BaIrO₃ (Pm3̄m, #221) by BLYP => spin magnetic moment of Ir 0.00 μB